We ran transition-state theory on PBEsol with r2SCAN+rVV10's prefactor on Au/Ag(100), single adatom at a close-packed step (remark: the same calculation in r2SCAN+rVV10 missed its lab check on barriers) and found that its per-path rate constant for interlayer hopping down the step at 25 °C is 0.099 s⁻¹, its per-path rate constant for interlayer hopping down the step at 100 °C is 46 s⁻¹, its per-path rate constant for interlayer hopping down the step at 250 °C is 51000 s⁻¹ and its per-path rate constant for interlayer hopping down the step at 400 °C is 2.5e+06 s⁻¹.